Crystal & System & Method & Remark & Mean ICOHP of the intact back bonds to N, O before the modification (surface Si bonded to 1 Br of the added atoms) [eV] & Mean ICOHP of the intact back bonds to N, O after the modification (surface Si bonded to 1 Br of the added atoms) [eV] \\
\hline
amorphous Si2N2O with 1.7 NH2, 3.4 OH and 3.4 NH per nm², after replacing 3.4 OH per nm² by Br & 1.18 nm² surface cell & r2SCAN+rVV10 & from a provisional projection; one patch of a glass that a learned potential made; the starting surface has a lower form & -8.23 & -8.21 \\